Q: What does PET-MAD-S 1.6 (machine-learned potential) give for MoAs2 [C2/m] (+1.6% isotropic strain within the (001) plane)?
A: The lowest optical phonon frequency at Γ (imaginary shown as negative) is 137.6 cm^-1.

Task: estimate the SevenNet-l3i5 (machine-learned potential) result for RuO2 [P42/mnm] (+3% biaxial strain in the (110) plane).
Answer: lowest optical phonon frequency at Γ (imaginary shown as negative) 132.5 cm^-1

Q: What does LDA give for MgTl2Se4 [R-3m]?
A: The lowest optical phonon frequency at Γ (imaginary shown as negative) is 21.62 cm^-1.

Q: What does LDA give for ordered Sn0.125Ge0.875 [P-4m2]?
A: The lowest optical phonon frequency at Γ (imaginary shown as negative) is 56.91 cm^-1.